Computed values

PBE+D3(BJ) predicts that ordered Ge0.5Si0.5C (P-4m2) has a calculated largest gap near EF of 1.527 eV and a calculated energy separation between the highest filled and lowest empty states of 1.527 eV.